DFT results

Compound & Case & Theory & Remark & Surface stress along the cell's 5.11 Å edge (positive if tensile) [N/m] & Surface stress perpendicular to the cell's 5.11 Å edge (positive if tensile) [N/m] & Magnitude of the shear surface stress along the cell's 5.11 Å edge [N/m] \\
\hline
a free-standing (011) film of 8 cation layers cut from monoclinic (P21/c) Hf0.5Zr0.5O2 & Hf and Zr in alternate planes, with 3 × (O replaced by 2 F) on each face per 38 Å² cell & r²SCAN+rVV10 & not checked against measurements & 0.66 & 0.13 & 1.43 \\